DFT results

Formula & Symmetry & Theory & R(589 nm) [%] & RI at 589 nm & Extinction coefficient at 589 nm & RI at 193 nm & Extinction coefficient at 193 nm \\
\hline
HfGa$_{3}$ & Fmmm, no. 69 & PBEsol & 59.49 & 5.677 & 3.386 & 1.034 & 2.815 \\
Pd2Ni3GeSi3 & Amm2 & PBEsol & 59.41 & 2.810 & 3.630 & 1.654 & 2.292 \\